crystal; symmetry; case; theory; remark; result
cubic In2O3; -; complex formed by O-site N and In-site Hf (NO–HfIn), charge 0, C1 symmetry, local vibrational mode: the only one; r²SCAN; its lab check passed, but had no case like this; Δω_harm (¹⁴N → ¹⁵N at the defect N) -16.6 cm⁻¹
alpha-quartz GeO2; P3121; Si on Ge's site next to Si on Ge's site, charge 0, C1 symmetry, local vibrational mode: the 4th highest of 16; r²SCAN; "its lab check passed, but had no case like this; may lie within the host's longitudinal optical band"; harmonic frequency shift Δω of the defect with a ³⁰Si–³⁰Si pair relative to ²⁸Si–²⁸Si -7.3 cm⁻¹
MgO; -; complex formed by Mg-site Sc and Mg-site B (ScMg–BMg), charge +2, Cs symmetry, local vibrational mode: the highest of 4; r²SCAN; its lab check passed, but had no case like this; isotopic shift Δν in the harmonic approximation (¹⁰B relative to ¹¹B at the B atom of the defect) 41.9 cm⁻¹
wurtzite GaN; P63mc; B on Ga's site next to interstitial F, charge 0, C1 but nearly Cs symmetry, local vibrational mode: the 2nd highest of 7; r²SCAN; -; isotopic shift Δν in the harmonic approximation (¹⁰B relative to ¹¹B at the B atom of the defect) 2.9 cm⁻¹
CaF2; Fm-3m; H interstitial defect (H_i), charge -1, Oh symmetry, local vibrational mode: the only one, 3-fold degenerate; r²SCAN; -; "H→D isotope shift of the defect's harmonic vibrational frequency -262.1 cm⁻¹; ν(H)/ν(D) (harmonic, H → D at the defect) 1.376"
zinc-blende GaAs; F-43m; interstitial C, charge 0, Cs but nearly C2v symmetry, local vibrational mode: the highest of 2, mainly a stretch of As-C; r²SCAN; the ground state's spin is unsure; ¹²C→¹³C isotope shift of the harmonic frequency for the defect's C atom -27.2 cm⁻¹
monoclinic ZrO2; -; Zr-site Be (BeZr), charge -2, C1 symmetry, local vibrational mode: the highest of 2; r²SCAN; its lab check passed, but had no case like this; harmonic wavenumber shift Δν for ¹⁸O-for-¹⁶O substitution at one oxygen atom 1.53 Å from the defect's beryllium -9.3 cm⁻¹
InP; -; complex formed by P on the In site and P-site C (PIn–CP), charge +1, C3v symmetry, local vibrational mode: the 3rd highest of 8 found about its light atoms; r²SCAN; "further local modes may be missing; may lie within the host's longitudinal optical band"; ¹²C→¹³C isotope shift of the harmonic frequency for the defect's C atom -1.0 cm⁻¹
wurtzite AlN; P63mc; B on Al's site next to Si on Al's site, charge 0, C1 symmetry, local vibrational mode: the 3rd highest of 3, mostly of atoms other than the defect's B and Si, in a phonon gap; r²SCAN; its lab check passed, but had no case like this; "isotopic shift Δν in the harmonic approximation (¹⁰B relative to ¹¹B at the B atom of the defect) 2.7 cm⁻¹; harmonic wavenumber shift Δν for ¹⁵N-for-¹⁴N substitution at one nitrogen atom 1.60 Å from the defect's boron -8.1 cm⁻¹"
sapphire (Al2O3); -; complex formed by interstitial O and Al-site Hf (O_i–Hf_Al), charge +2, C1 symmetry, local vibrational mode: the only one, mainly a stretch of O-O; r²SCAN; its lab check passed, but had no case like this; "harmonic ¹⁶O → ¹⁸O isotope shift for the defect O atom -27.3 cm⁻¹; Δω_harm (¹⁶O → ¹⁸O, one O at 1.38 Å from the defect O) -26.5 cm⁻¹"
ferroelectric orthorhombic HfO2; -; complex formed by Hf-site Si and Hf-site Sc (SiHf–ScHf), charge -2, C1 symmetry, local vibrational mode: the only one, mainly a stretch of O-Si; r²SCAN; "its lab check passed, but had no case like this; may lie within the host's longitudinal optical band"; "isotopic shift Δν in the harmonic approximation (³⁰Si relative to ²⁸Si at the Si atom of the defect) -5.1 cm⁻¹; harmonic wavenumber shift Δν for ¹⁸O-for-¹⁶O substitution at one oxygen atom 1.68 Å from the defect's silicon -27.6 cm⁻¹"
zinc-blende ZnS; -; complex formed by Zn-site Na and Zn-site Al (NaZn–AlZn), charge 0, Cs symmetry, local vibrational mode: the 2nd highest of 5 found about its light atoms, mainly a stretch of S-Al; r²SCAN; the defect has a further local mode, which wasn't calculated; harmonic frequency shift Δω for ³⁴S substituting for one ³²S at a distance of 2.27 Å from the defect's aluminum -3.8 cm⁻¹
monoclinic Ga2O3; -; complex formed by Ga-site Zn and Ga-site Si (ZnGa–SiGa), charge +1, at a 4-fold site of Ga, C1 symmetry, local vibrational mode: the 2nd highest of 4, mainly a stretch of O-Si; r²SCAN; its lab check passed, but had no case like this; "isotopic shift Δν in the harmonic approximation (³⁰Si relative to ²⁸Si at the Si atom of the defect) -10.0 cm⁻¹; harmonic wavenumber shift Δν for ¹⁸O-for-¹⁶O substitution at one oxygen atom 1.65 Å from the defect's silicon -13.7 cm⁻¹"
cubic Y2O3; Ia-3; complex formed by interstitial O and a H interstitial defect (O_i–H_i), charge -1, C1 symmetry, local vibrational mode: the 3rd highest of 5, a bend or wag of H across its bond to O; r²SCAN; -; "harmonic ¹⁶O → ¹⁸O isotope shift for the defect O atom -3.9 cm⁻¹; Δω_harm (¹⁶O → ¹⁸O, one O at 2.44 Å from the defect O) -2.3 cm⁻¹"
wurtzite ZnO; P63mc; Li on Zn's site next to Si on Zn's site, charge +1, Cs symmetry, local vibrational mode: the 7th highest of 8 found about its light atoms, in a phonon gap; r²SCAN; "its lab check passed, but had no case like this; further local modes may be missing"; harmonic wavenumber shift Δν for ¹⁸O-for-¹⁶O substitution at one oxygen atom 1.66 Å from the defect's silicon -1.6 cm⁻¹
2H-MoS2; -; complex formed by S-site F and S-site C (FS–CS), 2H polytype, at the measured lattice, charge -1, Cs symmetry, local vibrational mode: the 3rd highest of 4; r²SCAN; -; ¹²C→¹³C isotope shift of the harmonic frequency for the defect's C atom -21.0 cm⁻¹
Ge; -; complex formed by N on a lattice site and Al on a lattice site (NGe–AlGe), at the measured lattice, charge 0, C3v symmetry, local vibrational mode: the 4th highest of 4; r²SCAN; -; Δω_harm (¹⁴N → ¹⁵N at the defect N) -1.0 cm⁻¹
ordered Hf0.5Zr0.5O2; Pc; complex formed by Hf-site Sc and O-site N (ScHf–NO), polar orthorhombic phase, Hf and Zr in alternate (001) planes, charge +2, at a 3-fold site of O, C1 symmetry, local vibrational mode: the only one; r²SCAN; its lab check passed, but had no case like this; Δω_harm (¹⁴N → ¹⁵N at the defect N) -20.0 cm⁻¹
rhombohedral LaAlO3; R-3c; N on O's site next to a vacancy of Al, charge +1, C1 symmetry, local vibrational mode: the highest of 2, mainly a stretch of O-N; r²SCAN; its lab check passed, but had no case like this; "Δω_harm (¹⁴N → ¹⁵N at the defect N) -20.7 cm⁻¹; harmonic wavenumber shift Δν for ¹⁸O-for-¹⁶O substitution at one oxygen atom 1.34 Å from the defect's nitrogen -20.4 cm⁻¹"
2H-WSe2; P63/mmc; N on Se's site next to N on Se's site, 2H polytype, at the measured lattice, charge 0, Cs symmetry, local vibrational mode: the highest of 8, shared by the defect's N and N; r²SCAN; -; ¹⁴N → ¹⁵N isotope shift of the harmonic frequency with both defect N atoms substituted -20.0 cm⁻¹
4H-SiC; -; complex formed by C on the Si site and C on the Si site (CSi–CSi), 4H polytype, charge +1, C1 symmetry, local vibrational mode: the 2nd highest of 5; r²SCAN; may lie within the host's longitudinal optical band; ¹²C→¹³C isotope shift of the harmonic frequency with both defect C atoms substituted -18.5 cm⁻¹
CuAu-I ordered InGaAs2; P-4m2; C on As's site next to Sn on In's site, In and Ga in alternate (001) planes (the real alloy is mostly random), charge 0, Cs symmetry, local vibrational mode: the highest of 3; r²SCAN; -; ¹²C→¹³C isotope shift of the harmonic frequency for the defect's C atom -19.5 cm⁻¹
hexagonal La2O3; P-3m1; Al on La's site next to a vacancy of O, charge +2, at a 6-fold site of O, 4-fold site of O and a 4-fold site of O, C1 symmetry, local vibrational mode: the 4th highest of 4; r²SCAN; its lab check passed, but had no case like this; harmonic wavenumber shift Δν for ¹⁸O-for-¹⁶O substitution at one oxygen atom 1.82 Å from the defect's aluminum -14.1 cm⁻¹
wurtzite BeO; P63mc; B on Be's site next to F on O's site, charge -2, C1 symmetry, local vibrational mode: the only one, mainly a stretch of O-B; r²SCAN; "its lab check passed, but had no case like this; may lie within the host's longitudinal optical band"; isotopic shift Δν in the harmonic approximation (¹⁰B relative to ¹¹B at the B atom of the defect) 18.1 cm⁻¹